TiNbNi2Al4 (Pmm2) by PBEsol => cell volume per atom 14 Å^3/atom
AsCu$_2$Mn$_2$Sb (P4mm), neutral As on the Sb site (As$_\text{Sb}$), relative to the pure elements, supercell of 24 atoms by PBEsol => defect formation energy -0.7 eV
fluorite-type nickel disilicide (110), d$_{slab}$ = 5.7 Å by PBEsol => DOS within ~0.2 eV of E$_F$ 0.497 states/eV per atom
chalcopyrite magnesium silicon phosphide by LDA => bulk elastic modulus 78 GPa
Ni3S2 (R32), (10-11) surface, 4.1 Å film by MACE-MPA-0 (machine-learned potential) => specific surface energy 0.8 J/m²
Sb$_2$Se$_2$Te (R-3m), 2D form, 3 monolayers by LDA => calculated VBM–CBM gap 0.3 eV
zinc-blende GeSi (F-43m) by r²SCAN => cell volume per atom 21 Å^3/atom
face-centered tetragonal indium (001), d$_{slab}$ = 6.8 Å by LDA (remark: doubtful) => vacuum work function 4.4 eV; vs measured: In (tetragonal, I4/mmm): work function = 4.12 eV
CdF$_6$Sn (R-3), Sb replacing Sn (Sb$_\text{Sn}$), substituted fraction x = 1/4 by PBE => M$_{tot}$ per cell 0.926 μ_B, largest local magnetic moment (spin contribution) 0.239 μ_B
GeN$_2$OSi (Cm), neutral Si on the Ge site (Si$_\text{Ge}$), 30 atoms/cell by PBEsol => mean outward NN displacement Δr around the defect -0.098 angstrom, largest displacement of a host atom 0.180 angstrom
AlAs$_2$Ga (P3m1), Mg replacing Al (Mg$_\text{Al}$) (site 3 of 3), substituted fraction x = 1/9 by r²SCAN => substitution energy 0.8 eV
SbTaSe4 (Cm), sheet, 1 layer by PBE+D3(BJ) => energy of cleavage 0.4 J/m²
Sb$_4$SeTe$_5$ (P-1), Bi replacing Sb (Bi$_\text{Sb}$) (next to 2 Se and 4 Te), substituted fraction x = 1/12 by SevenNet-0+D3(BJ) (machine-learned potential) => substitution energy -0.3 eV
CoCu$_5$S$_8$ (R-3m) by SevenNet-0 (machine-learned potential) => cell volume per atom 16 Å^3/atom
BInP$_2$ (11-20) (P3m1), d$_{slab}$ = 5.4 Å by r²SCAN => mean distance to the closest neighbouring atom 2.084 angstrom, slab thickness between the outermost nuclei 4.284 angstrom, minimum interatomic distance 1.895 angstrom
Cl$_5$K$_4$Na (100) (C2/m), d$_{slab}$ = 19.1 Å by HSE06 => E$_{vac}$ − E$_{CBM}$ 1.1 eV
chromium(III) chloride, 2D form by r²SCAN => VBM depth below vacuum 7.4 eV
ZrGeSb (P4/nmm), (100) surface, 7.6 Å film by PBEsol => specific surface energy 1.5 J/m²
sodium bismuth sulfide (R-3m) by PBEsol => cell volume per atom 23 Å^3/atom
Cs$_2$F$_4$I$_2$Pd (C2/m) by PBE => cell volume per atom 32 Å^3/atom
SrCaGe (Pnma) by PET-MAD-S 1.6 (machine-learned potential) => formation energy per atom -0.7 eV/atom
TaV2Nb3N6 (P-62m), (10-10) surface, 4.3 Å film by MS2 (remark: doubtful: it includes the strain energy of another functional's geometry) => specific surface energy 3.1 J/m²
ceria (CeO$_2$) (Fm-3m), P replacing O (P$_\text{O}$), substituted fraction x = 1/16 by r2SCAN+rVV10 => calculated largest gap near E$_F$ 0.961 eV, calculated occupied-unoccupied gap 0.000 eV; vs measured: undoped CeO2 (Fm-3m): band gap = 3.19 eV
wulfenite (lead molybdate), (001) surface, d$_{slab}$ = 6.0 Å by PBE => calculated minimum direct energy gap 3.181 eV